First-principles data

r²SCAN predicts that orthorhombic MoPaCsO6 (Imma) has an E_g (r2SCAN, no SOC) of 1.75 eV.
r²SCAN predicts that monoclinic C10H12N4O3 (P2_1) has an E_g (r2SCAN, no SOC) of 3.22 eV.
r²SCAN gives trigonal SnBiRbBr6 (P312) an E_g (r2SCAN, no SOC) of 2.71 eV.
r²SCAN gives monoclinic SnPt2Hf2Ge (Pm) an E_g (r2SCAN, no SOC) of 1.14 eV.
r²SCAN predicts that K2SnAs2 (Ibam) has an E_g (r2SCAN, no SOC) of 1.35 eV.
r²SCAN gives orthorhombic TlHCO2 (thallium formate) (Pnna) an E_g (r2SCAN, no SOC) of 3.71 eV.
r²SCAN gives C6H12N6O10Zn (P-1) an E_g (r2SCAN, no SOC) of 2.73 eV.
r²SCAN gives triclinic C5H15B10IO2 (P-1) an E_g (r2SCAN, no SOC) of 4.15 eV.
r²SCAN gives monoclinic BaNiP2O8 (C2/m) an E_g (r2SCAN, no SOC) of 0.86 eV.
r²SCAN gives rhombohedral Na6RbSbO6 (R-3m) an E_g (r2SCAN, no SOC) of 2.51 eV.
r²SCAN gives monoclinic C4H7I2NS2 (Cc) an E_g (r2SCAN, no SOC) of 2.51 eV.
r²SCAN gives hexagonal CuNaK4As2 (P6_3/mmc) an E_g (r2SCAN, no SOC) of 0.61 eV.
r²SCAN gives cubic Fr2SeBr6 (Fm-3m) an E_g (r2SCAN, no SOC) of 2.06 eV.
r²SCAN predicts that orthorhombic SnRhLiO4 (Imma) has an E_g (r2SCAN, no SOC) of 1.83 eV.
r²SCAN gives cubic zirconia (Fm-3m) an E_g (r2SCAN, no SOC) of 3.89 eV. In the lab, it shows a band gap of 5.8 eV (cubic fluorite, indirect).
r²SCAN gives Sr6GeO8 (Fm-3m) an E_g (r2SCAN, no SOC) of 2.08 eV.
r²SCAN predicts that tetragonal AlCuGeS4 (I-4) has an E_g (r2SCAN, no SOC) of 2.02 eV.
r²SCAN predicts that tetragonal RhZnCuF6 (P4_2nm) has an E_g (r2SCAN, no SOC) of 0.48 eV.
r²SCAN predicts that monoclinic Sr4Te2SeS (P2/m) has an E_g (r2SCAN, no SOC) of 2.08 eV.
r²SCAN predicts that Ba2SnTe3 (C2/c) has an E_g (r2SCAN, no SOC) of 1.96 eV.
r²SCAN predicts that C19H20INO3 (P1) has an E_g (r2SCAN, no SOC) of 1.48 eV.
r²SCAN gives InZrTaO6 (P-31c) an E_g (r2SCAN, no SOC) of 3.51 eV.
r²SCAN gives Na2SrZrF8 (I-4) an E_g (r2SCAN, no SOC) of 6.95 eV.
r²SCAN predicts that monoclinic Mg2Te3 (C2/c) has an E_g (r2SCAN, no SOC) of 1.61 eV.